Within HSE, O_i close to the Si(110)–SiO2 boundary (1.2 Å into the Si from interface 2, bonded to 2 Si at charge 0, bonded to 2 Si at charge -2) (remark: one site in one model; one charge is only metastable; its rebonding leaves an atom further out short of a bond; a charge may be bound only by the small cell; this method missed its lab check) is found to have a (0/-1) charge transition level above the Si VBM of 3.78 eV, a trap level depth Ec − Et for the 0/-1 transition, relative to Ec of silicon of -2.66 eV, an E(0/-1) − EV, with EV of amorphous SiO2 of 7.38 eV and a (0/-1) charge transition level below the CBM of amorphous SiO2 of 0.09 eV.
Within TASK, a regular Si-Si bond with added 2 H near the interface of Si4O5N2 on Si(001) (0.1 Å into the amorphous Si4O5N2 from interface 2) (remark: one site in one model; one charge is only metastable; the passivant doesn't stay bonded at the defect; the defect moves or rebonds away from this site; the same calculation in HSE06 missed its lab check) is found to have a (+2/0) charge transition level above the Si VBM of -0.58 eV.
an O vacancy near the interface of Al2O3 on Si(001) (1.0 Å into the amorphous Al2O3 from interface 2, the lower (001) face of Si against Al2O3, at a site bonded to 2 Al + 1 Si) was studied in TASK (remark: one site in one model; one charge is only metastable; a nearby site is lower; a lower state of another sort isn't counted; the same calculation in HSE06 missed its lab check), where its (+1/0) charge transition level above the Si VBM equals -0.94 eV.
Within HSE, interstitial H near the interface of HfO2/SiO2 on Si(001) (0.5 Å into the amorphous SiO2 from interface 4, the lower (001) face of Si against SiO2, bonded to 1 O at charge +1, bonded to 1 Si at charge -1) (remark: one site in one model; its depth differs with its charge; this method missed its lab check) is found to have a (+1/-1) charge transition level above the Si VBM of 0.49 eV, a trap level depth Ec − Et for the +1/-1 transition, relative to Ec of silicon of 0.63 eV, an E(+1/-1) − EV, with EV of amorphous HfO2 of 3.71 eV, a (+1/-1) charge transition level below the CBM of amorphous HfO2 of 1.85 eV, an E(+1/-1) − EV, with EV of amorphous SiO2 of 4.27 eV and a (+1/-1) charge transition level below the CBM of amorphous SiO2 of 3.20 eV.
nitrogen vacancy near the Si3N4/Si(111) interface (5.4 Å into the amorphous Si3N4 from interface 1, at a site bonded to 3 Si) was studied in HSE (remark: one site in one model; one charge is only metastable; the defect moves or rebonds away from this site; this method missed its lab check), where its (0/-1) charge transition level above the Si VBM equals -0.16 eV, its trap level depth Ec − Et for the 0/-1 transition, relative to Ec of silicon equals 1.29 eV, its E(0/-1) − EV, with EV of amorphous Si3N4 equals 1.30 eV and its (0/-1) charge transition level below the CBM of amorphous Si3N4 equals 3.14 eV.